KLaHf2O6 in P4/mmm
functional: DFT (PBEsol)
formation energy: -3.4 eV/atom

Sn4SSeTe2 in C2/m
functional: PET-OMAD-S (machine-learned potential)
formation energy: -0.4 eV/atom

tetragonal Zr2BaSrO6 in P4/mmm
functional: r²SCAN+rVV10
formation energy: -3.7 eV/atom

tetragonal Ag3Li in I4/mmm
functional: DFT-LDA
remark: doubtful: it includes the strain energy of another functional's geometry
formation energy: -0.1 eV/atom